{"compound": "rhombohedral Rb2AuCl", "space_group": "R3m", "method": "DFT (r2SCAN)", "formation energy per atom [eV/atom]": -1.21}
{"compound": "tetragonal LaTa2Ge2", "space_group": "I4/mmm", "method": "hybrid DFT (HSE06)", "remark": "doubtful: it includes the strain energy of another functional's geometry", "formation energy per atom [eV/atom]": -0.64}
{"compound": "tetragonal GaB4P4Sb", "space_group": "I-4", "method": "DFT (r2SCAN)", "formation energy per atom [eV/atom]": -0.24}
{"compound": "tetragonal Ir5LiAl4", "space_group": "P4/mmm", "method": "hybrid DFT (HSE06)", "remark": "doubtful: it includes the strain energy of another functional's geometry", "formation energy per atom [eV/atom]": -0.99}
{"compound": "monoclinic K2ScSbS4", "space_group": "P2/m", "method": "vdW-DF2", "remark": "doubtful: it includes the strain energy of another functional's geometry", "formation energy per atom [eV/atom]": -1.50}
{"compound": "monoclinic CdSbP", "space_group": "C2", "method": "DFT-PBEsol", "formation energy per atom [eV/atom]": 0.00}
{"compound": "CaHg2Cd2S5", "space_group": "Imm2", "method": "LAK", "remark": "doubtful: it includes the strain energy of another functional's geometry", "formation energy per atom [eV/atom]": -0.82}
{"compound": "tetragonal Cs2CoCl5F", "space_group": "I4mm", "method": "DFT (r2SCAN)", "formation energy per atom [eV/atom]": -1.61}